Simulation summary

AlTi₄C₃ (#194) / r²SCAN / formation energy -0.91 eV/atom
Ba2SrAl2N4 (P2/c) / r²SCAN / formation energy -1.14 eV/atom
InTbSiO₅ (#14) / r²SCAN / formation energy -2.93 eV/atom
Ni₃Cr₃V (#6), spin-restricted / r²SCAN / formation energy 0.07 eV/atom
GaInS₃ (#9) / r²SCAN / formation energy -0.76 eV/atom
ZnSi3P2 (C2) / LAK / formation energy -0.27 eV/atom
AuNiB (#47) / r²SCAN / formation energy -0.08 eV/atom
SnMn₂NdSi (#107) / r²SCAN / formation energy -0.49 eV/atom